Computed values

At the r2SCAN meta-GGA level, As₂BaNb₂ [I4/mmm, No. 139] shows a mean Bader charge (Ba) of 1.33 e, a mean Bader charge (Nb) of 0.77 e and a mean Bader charge (As) of -1.43 e.
At the r²SCAN+rVV10 level, Rb2VBrCl6 [C2] shows a magnetic moment of 0.0 μB/atom.
According to r2SCAN meta-GGA, AlSi₃Zr₂ [Amm2, No. 38] has a states at the Fermi level per eV per atom of its element (Zr 4d) of 0.51, a states at the Fermi level per eV per atom of its element (Al 3p) of 0.12 and a states at the Fermi level per eV per atom of its element (Si 3p) of 0.094.
At the r2SCAN meta-GGA level, CaMnCoC2 [I-4m2] shows a mean Bader charge (Ca) of 1.43 e, a mean Bader charge (Mn) of 0.90 e, a mean Bader charge (Co) of 0.36 e and a mean Bader charge (C) of -1.34 e.
According to r²SCAN+U shifted to the HSE06 gap, MnGeTeO6 [P-31c] has an onset of direct absorption at 1 per μm of 4.10 eV, a theoretical onset above band gap of 0.75 eV, an onset of direct absorption at 10 per μm of 4.85 eV, a direct absorption at 589 nm of 0.00 per μm and an efficiency of an ideal solar cell 0.5 μm thick by direct absorption of 0.4 %.
At the r2SCAN meta-GGA level, CaLaPt2Ga2 [P-3m1] shows a permittivity at 633 nm (ε1) of -5.6 and a permittivity at 633 nm (ε2) of 8.5.
According to r2SCAN meta-GGA, CScZr [C2/m, No. 12] has a field gradient Vzz (Sc) of -0.61 ×10²¹ V/m², a field gradient's asymmetry (Sc) of 0.46, a quadrupole coupling size (Sc) of 3.23 MHz, a highest NQR line (Sc) of 0.677 MHz, a field gradient Vzz (Zr) of -1.54 ×10²¹ V/m² and a field gradient's asymmetry (Zr) of 0.88.
At the r²SCAN+U level, CuLa₂O₆Pd [P2₁/c, No. 14] shows a mean Bader basin volume (La) of 17.5 Å³, a mean Bader basin volume (Cu) of 8.4 Å³, a mean Bader basin volume (Pd) of 10.7 Å³ and a mean Bader basin volume (O) of 11.7 Å³.
According to r2SCAN meta-GGA, ClCu₆O₈Sc [Fm3̄m, No. 225] has a unscreened plasma energy of free electrons of 1.36 eV, a sunlight absorbed by an opaque piece of 73 %, a daylight through a 10 nm film of 55 % and a mean interband ε2 from 800 to 2500 nm of 7.4.
According to r2SCAN meta-GGA, Ba₃Lu₂O₅Te [P4/mmm, No. 123] has an electrons per atom (filled shells, O 2p) of 5.1, a band centre from the valence band top (filled shells, O 2p) of -2.73 eV, an electrons per atom (filled shells, Te 5s) of 1.8, a band centre from the valence band top (filled shells, Te 5s) of -9.42 eV, an electrons per atom (filled shells, Te 5p) of 5.2 and a band centre from the valence band top (filled shells, Te 5p) of -1.08 eV.
At the r²SCAN+rVV10 level, Br₆Cs₂NaRh [P3̄m1, No. 164] shows an electrons per atom (filled shells, Cs 5p) of 6.0, a band centre from the valence band top (filled shells, Cs 5p) of -7.06 eV, an electrons per atom (filled shells, Rh 4d) of 7.8, a band centre from the valence band top (filled shells, Rh 4d) of -1.79 eV, an electrons per atom (filled shells, Br 4p) of 5.5 and a band centre from the valence band top (filled shells, Br 4p) of -1.87 eV.
At the r2SCAN meta-GGA level, MnAlCm₃S₇ [P6₃, No. 173] shows an electrons per atom (filled shells, Mn 3d) of 5.3, a band centre from the valence band top (filled shells, Mn 3d) of -2.67 eV, an electrons per atom (filled shells, Al 3p) of 1.6, an electrons per atom (filled shells, Cm 6d) of 1.8, an electrons per atom (filled shells, Cm 5f) of 7.1 and a band centre from the valence band top (filled shells, Cm 5f) of -2.96 eV.
At the r²SCAN+U level, AgMo₃O₁₆P₃ [P1̄, No. 2] shows a bulk over shear modulus of 2.11, a longitudinal sound speed of 4.83 km/s, a transverse sound speed of 2.60 km/s, a mean sound speed of 2.91 km/s, a Debye temperature of 366 K and a minimum lattice thermal conductivity of 1.0 W/(m K).
At the r²SCAN+U level, Ba₂CeNpO₆ [Fm3̄m, No. 225] shows a volume of 18 Å³/atom.
According to r2SCAN meta-GGA, AsV₅ [Cmmm, No. 65] has a field gradient Vzz (As) of -2.05 ×10²¹ V/m², a field gradient's asymmetry (As) of 0.21, a quadrupole coupling size (As) of 15.4 MHz and a highest NQR line (As) of 7.77 MHz.
At the r2SCAN meta-GGA level, AgCr₈Ga₃Se₁₆ [P4̄m2, No. 115] shows a states at the Fermi level per eV per atom of its element (Ag 4d) of 0.017, a states at the Fermi level per eV per atom of its element (Ga 4s) of 0.13, a states at the Fermi level per eV per atom of its element (Ga 4p) of 0.12, a states at the Fermi level per eV per atom of its element (Cr 3d) of 0.42 and a states at the Fermi level per eV per atom of its element (Se 4p) of 0.095.
According to r2SCAN meta-GGA, B₂GaMg₂Ni₅ [P4/mbm, No. 127] has a mean Bader charge (Mg) of 1.62 e, a mean Bader charge (Ni) of -0.48 e, a mean Bader charge (Ga) of 0.06 e and a mean Bader charge (B) of -0.46 e.
According to r2SCAN meta-GGA, Ni₅Pt₆Zn [Cmmm, No. 65] has a nearest neighbours (Ni–Pt) of 2.60 Å and a nearest neighbours (Pt–Zn) of 2.64 Å.
According to HSE06 hybrid DFT, AgAs₂PuZn [P3m1, No. 156] has a theoretical gap of one spin of 1.10 eV.
According to r2SCAN meta-GGA, AgAu₅Sb [P4/mmm, No. 123] has a volume of 20 Å³/atom.
According to r2SCAN meta-GGA, Pd₂Pt₅Rh [Fmmm, No. 69] has a log moment slope with log volume of 3.03 and a hydrostatic bulk modulus of 237 GPa.
At the r²SCAN+rVV10 level, LaP₂Y [R3̄m, No. 166] (remark: metallic, and in good metals electrons carry most of the heat) shows a bulk over shear modulus of 1.53, a longitudinal sound speed of 5.74 km/s, a transverse sound speed of 3.39 km/s, a mean sound speed of 3.76 km/s, a Debye temperature of 382 K and a minimum lattice thermal conductivity of 0.81 W/(m K).
At the r2SCAN meta-GGA level, BiTaO4 [Pnc2] shows an electrons per atom (filled shells, Bi 6s) of 1.8, a band centre from the valence band top (filled shells, Bi 6s) of -7.69 eV, an electrons per atom (filled shells, Bi 6p) of 1.2, a band centre from the valence band top (filled shells, Bi 6p) of -3.96 eV, an electrons per atom (filled shells, Ta 5d) of 2.3 and a band centre from the valence band top (filled shells, Ta 5d) of -3.81 eV.
At the r2SCAN meta-GGA level, O₉P₃Te [Cc, No. 9] shows an energy above hull of 69 meV/atom, a cohesive energy of 4.81 eV/atom, a density of 3.35 g/cm³ and a formation energy with spin-orbit coupling of -1.883 eV/atom.